Computed values

| compound | space group | system | theory | density of states within about 0.4 eV of the Fermi level [states/eV per atom] |
|---|---|---|---|---|
| tetragonal NiCo2Mo | I4/mmm | neutral nickel monovacancy, periodic cell with 32 atoms | MS1 | 1.003 |
| AlTa4C3 MAX phase | - | magnesium on the tantalum site (6-fold site), x_Mg = 12.5% | hybrid DFT (HSE06) | 0.201 |